Computed values

Compound  Space group  Case  Functional  Remark  Result
SrAg$_{3}$  R$\bar{3}$m  -  optB88-vdW  doubtful: it includes the strain energy of another functional's geometry  ΔE$_{f}$ -0.23 eV atom⁻¹
VTaSe$_{4}$  P2/c  -  HSE06  doubtful: the cells may be in different spin or electronic states, so their differences needn't come from the stated change  electronic DOS in a window of about ±0.4 eV centered on the Fermi energy 0.146 states/eV per atom
CuPd5Cd2  I4/mmm  -  SevenNet-l3i5 (machine-learned potential)  -  mean atomic volume 16.1 Å3/atom
Cu2GaVS4  I-4  -  MACE-MPA-0 (machine-learned potential)  -  mean atomic volume 19.2 Å3/atom
Sc2Mn4SiGeC2  Amm2  -  PBEsol  -  computed electronic band gap 0.00 eV
WIr5  Amm2  -  PET-MAD-S 1.6 (machine-learned potential)  -  ΔE$_{f}$ -0.14 eV atom⁻¹
HfZr2Pd4Ge2Si2  Immm  -  r2SCAN  -  electronic DOS in a window of about ±0.4 eV centered on the Fermi energy 0.322 states/eV per atom; modulus of rigidity (Hill average) 82.95 GPa; aggregate Young's modulus Y (VRH) 213.8 GPa; Poisson's ratio ν$_{H}$ in the Hill approximation 0.289; longitudinal sound velocity v$_{l}$ (polycrystalline) 5.551 km/s; isotropic aggregate V$_{S}$ 3.025 km/s
CrRu4  I4/m  -  r2SCAN  -  electronic DOS in a window of about ±0.2 eV centered on the Fermi energy 1.147 states/eV per atom
Hf5Ga6  Cmmm  -  PET-MAD-S 1.6 (machine-learned potential)  -  mean atomic volume 18.1 Å3/atom
In$_{2}$SnSe  Amm2  -  MACE-MPA-0 (machine-learned potential)  -  ΔE$_{f}$ -0.19 eV atom⁻¹
VRh  Cmmm  -2% biaxial strain in the (001) plane  r2SCAN  -  longest Rh–X distance (X = first-shell neighbor) 2.850 Å; ε$_{⊥}$ (normal to the (001) plane) 1.690 %
InGaP$_{2}$  P3m1  -4.5% biaxial strain in the (0001) plane  r2SCAN  -  mean atomic volume 21.4 Å3/atom
C$_{9}$H$_{7}$As$_{3}$  P$\bar{1}$  at 2 GPa  CAM-B3LYP  -  computed minimum direct band gap 3.752 eV
MgZn$_{3}$Se$_{4}$  P$\bar{4}$m2  -  SCAN+rVV10  -  effective mass of electrons 0.14 m_e
CFN  Pmmn  at 1.5 GPa  PBEsol+D3(BJ)  -  wavenumber of the lowest-lying optical phonon at the Brillouin zone centre (negative if imaginary) 67.71 cm-1
SnSiP2  I-42d  -  PBEsol  -  electronic DOS in a window of about ±0.2 eV centered on the Fermi energy 0.122 states/eV per atom